[r2SCAN meta-GGA] monoclinic HfO2 (space group P21/c), complex of a silicon atom occupying a hafnium lattice site and a sulfur atom occupying an oxygen lattice site (remark: the host may rearrange around S_O–Si_Hf(+8); S_O–Si_Hf(+8) may not be converged; a level of S_O–Si_Hf may be missing): metastable transition level above valence band (+8/+7) = 0.84 eV
[r2SCAN+rVV10] MgHgTe2 (space group R3m), (01-18)-oriented surface, terminated by HgTe (out of MgHgTe2) over MgHgTe2 and, on the other side, terminated by MgTe (out of MgHgTe2) over MgHgTe2: mean surface energy = 0.40 J/m², mean tensile surface stress averaged over directions = 0.2 N/m